DFT results

When SrCu2Se4 [I41/a] (+2.4% biaxial strain in the (001) plane) is calculated with PBEsol, the cell volume per atom is 24 Å³/atom.

We ran GAM on the Mg-Ag-Al compound MgAg<sub>6</sub>Al [P4/mmm, No. 123] and found that its enthalpy of formation is 0.0 eV/atom.

We ran PET-MAD-S 1.6 (machine-learned potential) on In<sub>2</sub>BiS<sub>4</sub> (indium bismuth sulfide) [Imma, No. 74] (+1.5% uniaxial strain along [010]) (remark: doubtful: it relaxed to a cell whose proportions differ from the given one's by over 8%) and found that its strain energy E<sub>s</sub> is 0.524 meV per atom and its σ (uniaxial, tension positive) is 0.423 GPa.

We ran r²SCAN on InBa<sub>2</sub>SbO<sub>6</sub> [P4/mmm, No. 123] and found that its enthalpy of formation is -2.4 eV/atom.

When the Y-Cu-Al compound Y<sub>2</sub>Cu<sub>3</sub>Al [R-3m, No. 166] is calculated with PET-OMat-S (machine-learned potential), the modulus of rigidity (Hill average) is 34.03 GPa, the Young's modulus E in the Hill approximation is 88.82 GPa, the elastic modulus C<sub>11</sub> is 129.2 GPa, the elastic modulus C<sub>12</sub> is 44.68 GPa, the elastic modulus C<sub>13</sub> is 51.60 GPa and the elastic modulus C<sub>33</sub> is 129.2 GPa.

We ran MACE-MPA-0 (machine-learned potential) on LaGdBiO<sub>2</sub> (lanthanum gadolinium bismuth oxide) [P4/mmm, No. 123] and found that its bulk elastic modulus is 59 GPa.

When Lu<sub>2</sub>TeS [R-3m, No. 166] is calculated with PBEsol, the Debye temperature Θ<sub>D</sub> from the average sound velocity is 237.0 K.

When LuCuO<sub>3</sub> (lutetium copper oxide) [Pbcm, No. 57] (+2.25% shear strain between [010] and [001]) is calculated with sX-LDA, the computed minimum direct energy gap is 2.930 eV and the optical transition energy (median) is 5.435 eV.

When the Hg-Li compound Hg<sub>9</sub>Li [Pmmm, No. 47] (on the lattice of Ag9Li) is calculated with PBEsol, the ⟨d<sub>NN</sub>⟩ is 2.758 angstrom and the ⟨d⟩ from the Hg site to its 12 NNs is 2.866 angstrom.

When CCl<sub>3</sub>F<sub>3</sub>Sn [C2/m, No. 12] is calculated with HSE06+D3 (remark: doubtful), the CBM effective mass is 2.51 m₀.

When SnMg<sub>4</sub>SiO<sub>8</sub> [P3m1, No. 156] is calculated with r²SCAN, the computed VBM–CBM gap is 3.7 eV.

We ran HSE06 on MgCd<sub>2</sub>Zn<sub>2</sub>O<sub>5</sub> (magnesium cadmium zinc oxide) [C222, No. 21] and found that its spectral reflectance at 589 nm is 15.48 %, its index of refraction at 589 nm is 2.295, its 589 nm extinction coefficient is 0.070, its index of refraction at 193 nm is 1.896 and its 193 nm extinction coefficient is 0.422.

When CaRhS<sub>3</sub> (calcium rhodium sulfide) [Cmcm, No. 63] is calculated with SevenNet-l3i5 (machine-learned potential) (remark: doubtful: it relaxed to a cell whose proportions differ from the given one's by over 8%), the cell volume per atom is 19 Å³/atom.

We ran r²SCAN on Lu2SSe2 [Immm] and found that its CBM effective mass is 0.38 m₀.

We ran r²SCAN on ZnAg<sub>2</sub>SiSTe<sub>3</sub> [Cm, No. 8] and found that its ⟨d⟩ from the Zn site to its 3 NNs is 2.587 angstrom.

We ran HSE06+D3 on SnIBr2 [C2/m] (-3% biaxial strain in the (001) plane) and found that its longest Br bond length in the first coordination shell is 2.467 angstrom.

When thallium nitrite (TlNO<sub>2</sub>) [P3<sub>1</sub>21, No. 152] (+2.4% biaxial strain in the (0001) plane) is calculated with MACE-MPA-0 (machine-learned potential), the cell volume per atom is 18 Å³/atom.

When NaLa<sub>2</sub>TlSe<sub>4</sub> (sodium lanthanum thallium selenide) [P2/m, No. 10] is calculated with PET-OMat-S (machine-learned potential), the lowest Γ-point phonon frequency excluding acoustic modes (imaginary reported as negative) is 41.82 cm⁻¹.

We ran r²SCAN on Sc<sub>4</sub>PtNi<sub>2</sub>Ge (scandium platinum nickel germanide) [R-3m, No. 166] and found that its electronic DOS in a window of about ±0.2 eV centered on the Fermi energy is 0.636 states/eV per atom, its modulus of rigidity (Hill average) is 41.03 GPa, its Young's modulus E in the Hill approximation is 110.4 GPa, its elastic modulus C<sub>11</sub> is 179.2 GPa, its elastic modulus C<sub>12</sub> is 95.96 GPa and its elastic modulus C<sub>13</sub> is 81.75 GPa.

When Zn<sub>5</sub>Cd<sub>2</sub>S<sub>5</sub>Se<sub>2</sub> [R3m, No. 160] is calculated with Stillinger-Weber (force field), the elastic modulus C<sub>44</sub> is 32.86 GPa, the Poisson's ratio (Voigt–Reuss–Hill average) is 0.300, the longitudinal sound velocity v<sub>l</sub> (polycrystalline) is 5.195 km s⁻¹, the polycrystalline transverse sound velocity is 2.774 km s⁻¹ and the Debye temperature Θ<sub>D</sub> from the average sound velocity is 329.1 K.

When AlGa<sub>3</sub>N<sub>4</sub> (aluminum gallium nitride) [Amm2, No. 38] is calculated with TPSSh, the computed VBM–CBM gap is 3.1 eV. Experiment gives Al0.25Ga0.75N (alloy) an optical gap of 4.2 eV (film, nanostructure, 10 K, approximate absorption edge, waveguide layer in GaN quantum dot heterostructure, photoluminescence excitation).

When NiPtTe10 [C2/m] (-1% biaxial strain in the (001) plane) is calculated with r²SCAN, the electronic DOS in a window of about ±0.4 eV centered on the Fermi energy is 0.372 states/eV per atom, the strain energy E<sub>s</sub> is 1.641 meV per atom and the mean in-plane stress (negative in compression) is -0.933 GPa.

When the Ti-Pd compound TiPd<sub>2</sub> [I4/mmm, No. 139] (-1.5% uniaxial strain along [100]) is calculated with MS2, the electronic DOS in a window of about ±0.2 eV centered on the Fermi energy is 0.634 states/eV per atom and the mean Fermi speed is 3.527 10⁵ m/s.

We ran r²SCAN on the Au-Ag compound Au<sub>7</sub>Ag<sub>2</sub> [P-31m, No. 162] and found that its cell volume per atom is 17 Å³/atom.

When Ba1 Li2 S1 Se2 Sn1 Te1 [Cm] is calculated with HSEsol, the computed minimum direct energy gap is 2.210 eV.

When La2O2Cl5 [Cmmm] is calculated with MACE-MPA-0 (machine-learned potential) (remark: doubtful: it relaxed to a cell whose proportions differ from the given one's by over 8%), the lowest Γ-point phonon frequency excluding acoustic modes (imaginary reported as negative) is -133.8 cm⁻¹.

We ran r²SCAN on Rb2PbCd2Se4 [C2/m] and found that its computed minimum direct energy gap is 2.163 eV.

When the Ru-Ni-Cu-Al compound Ru<sub>4</sub>NiCu<sub>3</sub>Al<sub>8</sub> [Amm2, No. 38] (-1% biaxial strain in the (010) plane) is calculated with r²SCAN, the electronic DOS in a window of about ±0.4 eV centered on the Fermi energy is 0.325 states/eV per atom, the strain energy E<sub>s</sub> is 2.596 meV per atom and the mean in-plane stress (negative in compression) is -3.103 GPa.

When the Mg-Co-Sn compound MgCoSn [P4/nmm, No. 129] is calculated with PBEsol, the magnetic moment per atom is 0.0 μB per atom.

We ran HSE06 on Ca2Rh [I4/mmm] and found that its polycrystalline transverse sound velocity is 2.131 km s⁻¹ and its Debye temperature Θ<sub>D</sub> from the average sound velocity is 234.5 K.

We ran MS-PBEl on the V-Al-Fe compound V<sub>2</sub>Al<sub>5</sub>Fe [Cmmm, No. 65] (at 10 GPa) and found that its magnetic moment per atom is 0.6 μB per atom.

We ran r²SCAN on Ca2LaNbO6 [P21/c] and found that its shortest Nb–neighbor distance in the first coordination shell is 1.980 angstrom and its longest Nb bond length in the first coordination shell is 2.025 angstrom.